DFT results

PBEsol run on AgPtY2 (Amm2, orthorhombic) finished: phonon-limited resistivity at 300 K = 20 μΩ cm
r2SCAN run on hafnium monosilicide (Cmcm, orthorhombic) finished: phonon-limited resistivity at 300 K = 12 μΩ cm